First-principles data

[r2SCAN] orthorhombic HgPbTeSe (Pmm2, no. 25): energy of mixing ΔE_mix (reference states: HgPbSe2 and HgPbTe2, both in space group P-4m2) = 0.853 meV atom⁻¹